First-principles data

Within DFT (r2SCAN), TaAu5 in C2/m (at 3 GPa) is found to have a volume of 17.3 Å³ per atom. Rb2MnI4 in I4/mmm (-2.25% biaxial strain in the (001) plane) was studied in hybrid DFT (HSE06), where its volume equals 43.0 Å³ per atom. ScTaN$_{2}$O in #46 was studied in DFT (r2SCAN), where its volume equals 11.6 Å³ per atom. Within MACE-MPA-0 (machine-learned potential), Ru$_{2}$GeO in #160 is found to have a volume of 12.1 Å³ per atom.